Calculated properties

Mg4Ga2N (110) surface in I4_1/amd, No. 141, 7.5 Å film by HSE12 (remark: doubtful) => density of states within about 0.2 eV of the Fermi level 0.330 states/eV per atom
TiSnSe4 in C2/m, No. 12, isolated sheet, 2 layers by TM => density of states within about 0.2 eV of the Fermi level 0.229 states/eV per atom
AgCu3 in P4/mmm, (110) surface, 3.8 Å film by GGA-PBEsol (remark: doubtful) => density of states within about 0.2 eV of the Fermi level 0.303 states/eV per atom
Fe4CoAl in P4/mmm by HSE06 hybrid DFT => density of states within about 0.2 eV of the Fermi level 0.320 states/eV per atom, spin polarisation near the Fermi level -28.75 %, largest spin moment on one atom 3.132 μB
AgInSn in R3m, No. 160 by HSE12s => density of states within about 0.2 eV of the Fermi level 0.390 states/eV per atom, mean Fermi velocity 10.29 10⁵ m/s
La2Au4Ag3, (001)-oriented film, about 7 Å thick (on the ordered crystal's own axes), with Pt for the outermost Au by r2SCAN meta-GGA (remark: doubtful) => density of states within about 0.2 eV of the Fermi level 0.448 states/eV per atom
Pt2Sn3 (10-11) surface in R-3c, No. 167, 8.3 Å film by SG4 (remark: doubtful) => density of states within about 0.2 eV of the Fermi level 0.505 states/eV per atom
MnAuAg (100) surface in I4mm, No. 107, 6.6 Å film by HSEsol => density of states within about 0.2 eV of the Fermi level 0.341 states/eV per atom, spin polarisation near the Fermi level -35.26 %, largest spin moment on one atom 4.555 μB
Zr2Ge (10-10) surface in P-62m, No. 189, 12.8 Å film by r2SCAN meta-GGA => density of states within about 0.2 eV of the Fermi level 0.804 states/eV per atom
Ta4Rh5In in P4/mmm, (101) surface, 8.5 Å film by GGA-PBEsol => density of states within about 0.2 eV of the Fermi level 0.869 states/eV per atom
YTi2Rh3 in P4/mmm, No. 123 by MS-PBEl => density of states within about 0.2 eV of the Fermi level 0.595 states/eV per atom
HfCoSi (001) surface in Pnma, No. 62, 7.0 Å film by GGA-PBEsol => density of states within about 0.2 eV of the Fermi level 0.904 states/eV per atom
AgGa3Al in P6_3mc, No. 186 by HSE06 hybrid DFT (remark: doubtful) => density of states within about 0.2 eV of the Fermi level 0.313 states/eV per atom
W5Ir4Ni (110) surface in P4/mmm, No. 123, 5.8 Å film by HSE06 hybrid DFT => density of states within about 0.2 eV of the Fermi level 0.625 states/eV per atom
Mn3Fe4 (100) surface in I4mm, No. 107, 3.7 Å film by r2SCAN meta-GGA => density of states within about 0.2 eV of the Fermi level 0.713 states/eV per atom, spin polarisation near the Fermi level -38.52 %, largest spin moment on one atom 3.771 μB
SrLaPt2P2 (11-20) surface in P-3m1, No. 164, 6.2 Å film by r²SCAN+SOC => density of states within about 0.2 eV of the Fermi level 0.780 states/eV per atom
Ag4SnSe5 in I4/m by r2SCAN meta-GGA => density of states within about 0.2 eV of the Fermi level 0.362 states/eV per atom
Sc3PtZn3Si2 (10-10) surface in P-62m, No. 189, 22.5 Å film by DFT-LDA => density of states within about 0.2 eV of the Fermi level 0.416 states/eV per atom
FeAuSb4 (110) surface in P2/m, No. 10, 12.5 Å film by WC => density of states within about 0.2 eV of the Fermi level 0.412 states/eV per atom
MoNi2Si3 in R3m, (11-20) surface, 5.6 Å film by HSE06 hybrid DFT => density of states within about 0.2 eV of the Fermi level 0.469 states/eV per atom
Ba2PdGe (11-20) surface in R3m, No. 160, 9.0 Å film by r2SCAN meta-GGA => density of states within about 0.2 eV of the Fermi level 0.781 states/eV per atom
Sr2Ru3O8 in C2/m, (110) surface, 16.2 Å film by GGA-PBEsol => density of states within about 0.2 eV of the Fermi level 0.512 states/eV per atom, spin polarisation near the Fermi level -24.62 %, largest spin moment on one atom 0.752 μB
TiVW in P4/nmm, (100) surface, 9.3 Å film by r²SCAN+SOC => density of states within about 0.2 eV of the Fermi level 1.089 states/eV per atom
Hf3C2 in R-3m, No. 166 by GGA-PBEsol => density of states within about 0.2 eV of the Fermi level 0.446 states/eV per atom